Simulation summary

According to vdW-DF, K<sub>4</sub>Li<sub>3</sub>AgSe<sub>4</sub> [#121] has an energy of mixing from KAgSe and KLiSe in the P4/nmm structure of 1.230 meV/atom.